Computed values

Q: What does r2SCAN+rVV10 on rescaled rev-vdW-DF2 geometries give for subsurface O_i in TaSi2(10-12) (Si termination) (10 O* per cell, areal density 9.8 nm⁻², weakest-binding one moved to its minimum-energy site in the first 2.15 Å under the surface, other O* staying adsorbed) (remark: the same calculation in rev-vdW-DF2 missed its lab check on pure metals; reference state: metastable, as a structure with one of the layer's atoms under the surface lies lower)?
A: The energy relative to O on the surface is -0.27 eV.

Q: What does RPBE ΔSCF on r2SCAN+rVV10 geometries give for an N atom (in C9H17HfN2; bonded to 2 C and Hf) of reacted HfCp(NMe2)3 (split into C9H17HfN2 (on Mo and O) and C2H6N (on Mo)) on O-covered Mo(110) (0.50 ML, threefold sites, 2×1) (θ = 0.89 nm⁻²) (remark: not checked against measurements; other products may be lower; the hole is probably overscreened in this small cell)?
A: The core-level N 1s binding-energy shift (relative to N bonded to 2 C and Hf in gaseous HfCp(NMe2)3, a mean over 3 such atoms, after adding the adsorbate-free surface's work function) is 0.04 eV.

Q: What does r²SCAN give for cleavage through a sheet of P on N sites in the (100) plane of TiN (Fm-3m) (2.79 P per nm² or 1 per 4 primitive cells of the plane, neutral cell, cut between atomic planes 2.12 Å apart, with Ti and N outermost on both sides)?
A: The rigid separation energy (at a rigid opening of 0.25 Å) is 0.408 J/m², the rigid separation energy (at a rigid opening of 0.38 Å) is 0.755 J/m², the rigid separation energy (at a rigid opening of 0.45 Å) is 0.943 J/m², the rigid separation energy (at a rigid opening of 0.65 Å) is 1.443 J/m², the rigid separation energy (at a rigid opening of 0.9 Å) is 1.916 J/m² and the rigid separation energy (at a rigid opening of 1.4 Å) is 2.453 J/m².

Q: What does DD-r2SCAN give for N on O's site next to S on O's site in alpha-quartz SiO2 (P3221) (in its lowest form at each charge) (remark: not checked against measurements)?
A: The relaxation volume (charge 0) is 22.4 Å³.

Q: What does rev-vdW-DF2 give for a subsurface F interstitial in Ti5Si3(0001) (Si/Ti termination) (F coverage 4.2 atoms/nm² (2 per cell), most weakly bound atom at its most stable site 2.15–4.3 Å below the surface, the rest staying adsorbed)?
A: The vibrational frequency of F in the fixed host (lowest of three modes) is 240 cm⁻¹, the vibrational frequency of F in the fixed host (middle of three modes) is 245 cm⁻¹ and the vibrational frequency of F in the fixed host (highest of three modes) is 267 cm⁻¹.

Q: What does r2SCAN+rVV10 give for the band of the antisymmetric Si-N stretch of NH bonded to two Si (the lower in wavenumber of 2 such; one mode per cell) at the reacting site after the step N-H* + Si(nPr)Cl3 → N-Si(nPr)Cl2* + HCl on (0001)-oriented β-Si3N4 with 6.0 NH2 and 6.0 NH surface species per nm² (cell area 1.5 nm²) (remark: the product may have lower forms)?
A: The mean length of the stretching bonds is 1.712 Å and the Cartesian force constant between the bond's two atoms (along the bond) is 20.2 eV/Å².

Q: What does r2SCAN ΔSCF give for an In atom (with a share of the trapped electrons; neighbours O at 2.05, 2.09, 2.41 and 2.50 Å; nearest metal In at 2.86 Å; 4.44 Å from the defect) at interstitial H (charge -1; as a hydroxyl; nearest metals Zn at 2.4 Å, In at 2.6 Å, In at 2.7 Å, In at 3.0 Å and In at 3.3 Å) in In-Ga-Zn oxide (amorphous, 4:1:1 metal atomic ratio) (remark: not checked against measurements; a learned potential made the glass; metals trap two of the electrons, and in HSE06 such forms are almost never as stable as charge +1; includes a lasting rearrangement of the glass; without the cell's charged background, about 0.2 eV higher per unit of positive charge)?
A: The core-level In 3d binding-energy shift (relative to its element's mean in the defect-free film) is -0.51 eV.

Task: estimate the RPBE ΔSCF on r2SCAN+rVV10 geometries result for a surface W atom (bonded to 2 O and 10 W, and to F of the adsorbate; 1.2 Å below the adsorbate-free surface's top heavy atom) beside reacted MoF6 (split into F5Mo (on O and W) and F (on W)) on O-covered W(110) (0.50 ML, threefold sites, 2×1) (θ = 0.88 nm⁻²) (remark: its lab check passed, but had no case like this; other products may be lower).
Answer: core-level W 4f7/2 binding energy (from the Fermi level, calibrated to one measured line) 31.80 eV and core-level W 4f7/2 binding-energy shift (relative to the substrate's own line) 0.40 eV

Q: What does r2SCAN + T-matrix give for carbon in an interstitial position in monoclinic gallia (q = +4) (remark: not checked against measurements; the defect's scattering is probably a little low; a charged defect's resonance can depend on the cell's size)?
A: The lowest resonant phonon-scattering frequency (sharp or broad, from the scattering phase shifts) is 1.0 THz.

Task: estimate the TASK result for P on Si's site near the interface of SiO2 on Si(001) (model 3) (Si side of interface 1, d = 0.3 Å) (remark: one site in one model; the same calculation in HSE06 missed its lab check).
Answer: transition level above valence band of Si (+1/0) 0.52 eV

Q: What does r²SCAN give for chromium at the coincidence-lattice interface of rhodium (111) with the oxygen-terminated (0001) face of α-quartz SiO2 (area per solute 0.81 nm², supercell with 13:4 surface cells, rotation angle 13.9°, in-plane strains in SiO2 of -1.5% and -1.5%) (remark: not checked against measurements; an idealized interface, with no sites tried inside the SiO2)?
A: The segregation energy from a substitutional site in bulk Rh (negative if bound) (most stable site) is -2.22 eV.

Task: estimate the r2SCAN+rVV10//rev-vdW-DF2 result for the reaction OH* → H* + O* on Si-terminated Mo3Si(110) precovered with 17.7 O per nm² (1.35 nm² cell) (remark: the same calculation in rev-vdW-DF2 missed its lab check on clean surfaces' barriers; the surface itself rearranges; the layer rearranges into a lower form than its reference; the layer has a lower arrangement that the search missed; the barrier may be too high, as the path starts above the reactants' lowest state; counts from the reactant's rearranged layer; the top may be too high, as its layer is in a higher form than the reactant's; may include a further rebuilding of the surface).
Answer: activation barrier from the adsorbed reactant 2.90 eV

Q: What does PBEsol give for Tb-substituted polar orthorhombic Hf0.5Zr0.5O2 with Tb on 6.25% of cation sites and 1.56% of the O sites vacant to compensate it (cell and ions relaxed to zero stress, single Hf15Zr15Tb2O63 SQS cell, single-domain state, 1 along the long axis, 3 along P measured from the fluorite phase) (remark: not checked against measurements)?
A: The elastic constant C11 is 358 GPa, the elastic constant C22 is 368 GPa, the elastic constant C33 is 363 GPa, the elastic constant C23 is 125 GPa, the elastic constant C13 is 115 GPa and the elastic constant C12 is 146 GPa.

Task: estimate the HSE06 ΔSCF on r2SCAN geometries result for the O atom (of those within 4 Å) whose 1s level changes most at an O vacancy holding one H (charge +1) in In-Ga-Zn oxide (amorphous, 5:1:3 metal atomic ratio) (remark: not checked against measurements; a learned potential made the glass; without the cell's charged background, about 0.2 eV higher per unit of positive charge; some sites aren't minima in HSE06; some sites include a lasting rearrangement of the glass).
Answer: core-level O 1s binding-energy shift (relative to its element's mean in the defect-free film, mean over 18 sites) 0.08 eV, core-level O 1s binding-energy shift (relative to its element's mean in the defect-free film, lowest of 18 sites) -0.75 eV, core-level O 1s binding-energy shift (relative to its element's mean in the defect-free film, highest of 18 sites) 0.60 eV and core-level O 1s binding-energy shift (relative to its element's mean in the defect-free film, mean over the 4 sites where it's bonded to 3 In and 1 Zn) 0.06 eV

Task: estimate the CCSD(T)//ωB97X-D3(BJ) result for gaseous SiCl2(thf) (name: dichloro(tetrahydrofuran)silicon) (remark: not checked against measurements).
Answer: vertical ionization energy 8.40 eV, adiabatic ionization energy 7.41 eV, adiabatic electron affinity (the anion is in loosely held pieces) 0.69 eV and anion vertical detachment energy (the anion is in loosely held pieces) 1.68 eV

Task: estimate the PBEsol with a finer k-mesh on r2SCAN+rVV10 geometries result for a shorted capacitor of wurtzite AlN (0001) between Al(111) electrodes (8 cation planes thick, fcc Al strained to fit the film, abrupt single-domain model, polarized from bottom to top, with one N vacancy in the layer of cation plane 6 from the bottom, one per 58 Å², neutral cell) (remark: not checked against measurements; an electrode reconstructed).
Answer: vacancy formation energy (relative to N2 at 0 K, uncorrected) 5.15 eV

Task: estimate the r²SCAN result for the 72 In atoms in a-In2O3 (pristine, quenched model 5) (remark: such values missed their lab check, which had only other elements; a learned potential made the glass).
Answer: mean size of the quadrupole coupling C_Q of ¹¹⁵In (over all) 194 MHz, mean size of the quadrupole coupling C_Q of ¹¹⁵In (over the 24 bonded to 5 O) 204 MHz and mean size of the quadrupole coupling C_Q of ¹¹⁵In (over the 46 bonded to 6 O) 186 MHz

Task: estimate the r²SCAN result for a native oxygen interstitial in ferroelectric orthorhombic hafnium dioxide (overall spin moment 1 μB when the defect charge is +1, 0 μB when it is 0) (remark: one charge is never the lowest (negative U); from an extrapolated curve; such barriers missed their lab check, and real ones can be far lower).
Answer: classical capture barrier from the configuration-coordinate curves (hole capture at charge 0) 0.14 eV and Marcus capture barrier (hole capture at charge 0) 0.16 eV

Q: What does transition-state theory on HSE06-D3(BJ) on r2SCAN+rVV10 geometries give for one Ar atom on free-standing graphene with a Stone-Wales defect (remark: not checked against measurements; bonds of the sheet break open; rough, by a factor of ten or more; no tunnelling)?
A: The log10 of the rate of crossing the barrier through the sheet in s⁻¹ (per opening, from the gas at 1 bar, 25 °C) is -242.3 and the log10 of the rate of crossing the barrier through the sheet in s⁻¹ (per opening, from the gas at 1 bar, 400 °C) is -104.2.

Q: What does RPBE//rev-vdW-DF2 give for the reaction AlH3(N(CH3)3)* → AlH3* + N(CH3)3* on Al-terminated θ-CuAl2(001) precovered with 21.9 Cu per nm² (surface cell area 1.46 nm²) (remark: the layer has a lower arrangement that the search missed; the surface itself rearranges; counts from the reactant's rearranged layer; the layer is metastable)?
A: The energy of the transition state relative to the gas-phase reactant is -0.79 eV and the energy of the transition state less that on the clean surface, both relative to the gas is -0.48 eV.

Q: What does HSE06 give for interstitial hydrogen in amorphous indium lanthanum oxide (In:La = 5:1) (site mean, E_F set to the CBM, μ = ½E(H2)) (remark: a learned potential made the glass; not checked against measurements)?
A: The formation energy (charge +1) is -0.80 eV and the formation energy (charge -1, counting only the hydride at -1) is 1.19 eV.

Q: What does RPBE//r2SCAN+rVV10 give for the reaction O-H* + W(NtBu)2(NMe2)2 → O-W(NtBu)2(NMe2)* + HNMe2 (first ligand exchange) on amorphous InGaZnO4 with 6.9 OH per nm² (1.16 nm² cell) (remark: not checked against measurements; one patch of a glass that a learned potential made)?
A: The adsorption energy before reaction (negative if bound) is 1.71 eV, the reaction energy (from the separated reactants to the separated products) is 0.20 eV, the reaction energy (from the separated reactants to the separated products, at the best site found) is 0.37 eV, the reaction energy (from the separated reactants to the adsorbed products, before desorption) is 0.31 eV and the desorption energy of the gaseous product is -0.11 eV.

Q: What does ωB97M-V/SMD//B3LYP-D4 give for TS2, aqueous H3PO4 attack cleaving Ta-N in the cluster TaO(OH)2-NHTaO(OH)2 (oxidized surface of a nitride of Ta) (3 further explicit waters, etchant at 1 mol/L, a path on which the metal first binds the new group; at this point: Ta-O forms)?
A: The Ta-N Wiberg bond order (bond to the leaving group) is 0.58, the intrinsic atomic orbital charge on the central Ta is 1.92 e, the intrinsic atomic orbital charge on the leaving N is -0.95 e and the Ta-O Wiberg bond order (forming bond) is 0.07.

Task: estimate the HSE06 result for a V_O–2H complex near the Al2O3/GaN(0001) interface (1.1 Å deep in a-Al2O3 on Ga-face GaN (0001), interface 1) (remark: one site in one model; the passivant doesn't stay bonded at the defect).
Answer: net spin moment (charge state +4) 0.00 μB

Task: estimate the binary-encounter-Bethe (BEB) theory on G0W0 levels//ωB97X-D3(BJ) result for gaseous SnMe3(O2CH) (name: (formato)trimethyltin) (remark: not checked against measurements).
Answer: electron-impact ionization rate coefficient (Maxwellian electrons, kT = 2 eV) 3.3e-16 m³/s, electron-impact ionization rate coefficient (Maxwellian electrons, kT = 3 eV) 3e-15 m³/s, electron-impact ionization rate coefficient (Maxwellian electrons, kT = 5 eV) 2.2e-14 m³/s and electron-impact ionization rate coefficient (Maxwellian electrons, kT = 10 eV) 1.2e-13 m³/s

Task: estimate the RPBE//rev-vdW-DF2 result for the reaction HCOOH* → HCOO* + H* on Rh(111) precovered with 3.0 CH2CHCH2 per nm² (1.01 nm² cell) (remark: any barrier to entering the layer is left out).
Answer: energy of the transition state relative to the gas-phase reactant 0.62 eV

Task: estimate the LDA on r2SCAN+rVV10 geometries result for an M-phase (P21/c) ZrO2 (001) film with 6 layers of metal ions and vacuum on both sides (2×1 cell, bare, doped with 1 N for O and 1 F for O per 54 Å² cell, dopants in the outermost cation layer) (remark: not checked against measurements).
Answer: solution energy (taking up HF and NH3 and giving off H2O) 0.936 eV per N and change on doping in the vacuum-level step (face near the dopants minus far face) -0.26 eV

Task: estimate the RPBE//rev-vdW-DF2 result for the reaction Co(iPr-amd)2(g) → Co(s) + 3/2 HiPr-amd(g) + 1/2 CH3CH(CH3)NCCH2(g) + 1/2 CH3CN(g) + 1/4 C2H4(g) (HiPr-amd: N,N'-diisopropylacetamidine, iPr-amd: N,N'-diisopropylacetamidinate) (remark: this method missed its lab check, putting depositions too far uphill).
Answer: electronic reaction energy -0.33 eV, reaction free energy with each gas at 1 bar (200 °C) -2.03 eV, reaction free energy with each gas at 1 bar (300 °C) -2.36 eV and reaction free energy with each gas at 1 bar (400 °C) -2.68 eV

Q: What does RPBE//rev-vdW-DF2 give for the splitting of Al(C2H5)3Cl* into Al(C2H5)2Cl* and C2H5* on the NiAl(100) surface with aluminum as the outermost layer?
A: The activation barrier from the adsorbed reactant is 0.25 eV.

Q: What does PBEsol give for one adsorbed Sb atom on an Pt(111) substrate (remark: not checked against measurements)?
A: The adsorption energy from the free atom (negative if bound) is -5.143 eV.

Q: What does r2SCAN+rVV10 give for the AcBbA BcCaB configuration of double-layer In2S3 (α-In2Se3 structure type, inner cations tetrahedral, outer cations octahedral) (+2% in-plane biaxial strain, sites labeled bottom to top, uppercase for anions and lowercase for cations) (remark: not checked against measurements; a layer's own planes slip at some shifts, so it may keep its form only by symmetry)?
A: The valence band maximum relative to the vacuum above (at 0.35 of the way from Γ to M) is -7.441 eV, the share of the valence band maximum on layer 1 from the bottom is 100 %, the share of the valence band maximum on layer 2 from the bottom is 0.00 %, the conduction band minimum relative to the vacuum above (at Γ) is -6.156 eV, the share of the conduction band minimum on layer 1 from the bottom is 45 % and the share of the conduction band minimum on layer 2 from the bottom is 55 %.

Task: estimate the r2SCAN on r2SCAN+rVV10 geometries result for a C atom (in C3H7O; bonded to 3 H and C; one of 2 alike) of reacted acetone (turned into C3H7O (with H from the slab, on Si)) on Si(111), with one H on each top Si atom (coverage 0.87 per nm²) (remark: other products may be lower).
Answer: Bader charge of C (ground state) 0.01 e, Bader charge of C (with the core hole, counting its charge) -1.09 e and adsorbate's gain of Bader electrons with the core hole (which overstates the charge transfer) 0.11